First-principles data

We ran r2SCAN+U on Na2Fe(HPO3)2 (#62) and found that its O 2p electron count per atom (filled states) is 5.1 and its occupied O 2p band center relative to the valence band maximum is -4.46 eV.